1. In$_3$Te$_3$Y$_{10}$ [P-62m]: LDA D(E) averaged from about 0.4 eV below to about 0.4 eV above E$_F$ 0.837 states/eV per atom
2. In$_3$La$_9$N$_2$ [P-3m1], neutral $\mathrm{La_{i}}$ center, cell size N$_{atoms}$ = 28: optB88-vdW D(E) averaged from about 0.4 eV below to about 0.4 eV above E$_F$ 0.860 states/eV per atom